Computed values

Task: estimate the PBEsol result for the (100) surface plane of orthorhombic CuMgP (Pnma, no. 62) (film thickness 9.7 Å).
Answer: vacuum work function 2.78 eV

Task: estimate the PBE result for a (001) film of InTe (about 9 Å thick).
Answer: vacuum work function 4.62 eV

Q: What does LDA give for a 2D sheet of trigonal VS$_2$ (P$\bar{3}$m1, no. 164) (N = 2 layers)?
A: The vacuum work function is 5.78 eV.

Q: What does PBEsol give for the (001) surface of C54 TiGe2 (Fddd) (13.2 Å film)?
A: The vacuum work function is 4.17 eV.

Q: What does LDA give for the (110) surface plane of half-Heusler PtMnSb (film thickness 4.4 Å)?
A: The vacuum work function is 4.57 eV.

Q: What does rev-vdW-DF2 give for the (001) surface plane of MoPt2-type Pt$_2$V (Immm, no. 71) (film thickness 12.6 Å)?
A: The vacuum work function is 5.45 eV.

Q: What does PBE give for the (111) surface plane of L12 Ni$_3$Pt (Pm$\bar{3}$m, no. 221) (film thickness 10.6 Å)?
A: The vacuum work function is 5.16 eV.

Task: estimate the PBE result for the (110) surface of TiMoSi4 (F222) (4.1 Å film).
Answer: vacuum work function 4.11 eV

Q: What does r²SCAN give for the (001) surface plane of alpha-VSr$_2$O$_4$ (film thickness 18.8 Å)?
A: The vacuum work function is 2.00 eV.

As measured, Sn (I41/amd) has a work function of 4.35 eV.
Task: estimate the PBE result for the (110) surface plane of β-Sn (I4$_1$/amd, no. 141) (film thickness 6.3 Å).
Answer: vacuum work function 4.05 eV

In the lab, the (111) surface of Al (Fm-3m) shows a work function of 4.24 eV (fcc, single crystal, (111) face).
Task: estimate the PBEsol result for the (111) surface of Al (Fm-3m) (7.0 Å film).
Answer: vacuum work function 3.93 eV

Q: What does PBE give for the (110) surface of FeCoPt2 (Pmmm) (6.6 Å film)?
A: The vacuum work function is 5.13 eV.

As measured, CuO (tenorite, C2/c) has a work function of 5.3 eV.
Q: What does PW91 give for the (101) surface plane of tetragonal CuO (P4$_2$/mmc, no. 131) (film thickness 12.8 Å)?
A: The vacuum work function is 5.63 eV.

Q: What does PBE give for the neutral germanium vacancy in a sheet of GeSe (calculated in a cell of 36 atoms)?
A: The vacuum work function is 4.87 eV.

Q: What does PBE give for the (11-20) surface of AuNiSb2 (P-3m1) (4.2 Å film)?
A: The vacuum work function is 4.09 eV.

Task: estimate the PBE+D3(BJ) result for a 2D sheet of monoclinic TiZr$_2$SSe$_5$ (Cm, no. 8) (N = 2 layers).
Answer: vacuum work function 5.38 eV

Q: What does PBE give for the (11$\bar{2}$0) surface plane of hexagonal SnCdPt$_2$ (P$\bar{6}$m2, no. 187) (film thickness 4.1 Å)?
A: The vacuum work function is 4.52 eV.

Q: What does PW91 give for the (110) surface plane of ThSi2-type BaGe$_2$ (film thickness 5.0 Å) (remark: doubtful)?
A: The vacuum work function is 2.79 eV.

Task: estimate the LDA result for a 2D sheet of monoclinic Bi$_2$Sc$_2$As$_3$I$_3$ (C2/m, no. 12) (1 ML).
Answer: vacuum work function 5.28 eV

Q: What does LDA give for an antimony-on-tin substitution (next to 5 S and 1 Se) in a sheet of Sn$_3$TiS$_7$Se (16.7% Sb-doped)?
A: The vacuum work function is 6.14 eV.

Experimentally, Cu (Fm-3m) has a work function of 4.6 eV (typical value).
Q: What does vdW-DF-cx give for the (0001) surface plane of hcp Cu (film thickness 8.4 Å)?
A: The vacuum work function is 4.93 eV.

Task: estimate the LDA result for the (010) surface plane of monoclinic TiHfSi$_2$ (P2$_1$/m, no. 11) (film thickness 3.7 Å).
Answer: vacuum work function 4.40 eV

Q: What does PBE give for the (0001) surface plane of hexagonal Ru$_3$Re (P6$_3$/mmc, no. 194) (film thickness 8.7 Å)?
A: The vacuum work function is 4.93 eV.

Task: estimate the PBEsol result for the (001) surface of FeB-type HfSi (Pnma) (10.4 Å film).
Answer: vacuum work function 4.09 eV